Computed values

We ran DFT-r2SCAN on Tb2Ni2In in P4/mbm, no. 127 and found that its electrons per atom (filled shells, Tb 5d) is 2.3, its band centre from the Fermi level (filled shells, Tb 5d) is -2.23 eV, its electrons per atom (filled shells, Ni 3d) is 8.9, its band centre from the Fermi level (filled shells, Ni 3d) is -1.75 eV, its electrons per atom (filled shells, In 5s) is 1.2 and its band centre from the Fermi level (filled shells, In 5s) is -5.95 eV.

When NaAgSn2Br6 in R3 is calculated with r²SCAN+rVV10, the electrons per atom (filled shells, Ag 4d) is 9.9, the band centre from the valence band top (filled shells, Ag 4d) is -2.30 eV, the electrons per atom (filled shells, Sn 5s) is 1.9, the band centre from the valence band top (filled shells, Sn 5s) is -5.23 eV, the electrons per atom (filled shells, Sn 5p) is 1.5 and the electrons per atom (filled shells, Br 4p) is 5.5.

When Sc2Zn16Ge in R3m, no. 160 is calculated with DFT-r2SCAN, the electrons per atom (filled shells, Ge 4p) is 3.9 and the band centre from the Fermi level (filled shells, Ge 4p) is -3.75 eV.

We ran DFT-r2SCAN on ZrNiRhAl in F-43m, no. 216 and found that its electrons per atom (filled shells, Al 3p) is 2.4 and its band centre from the Fermi level (filled shells, Al 3p) is -3.32 eV.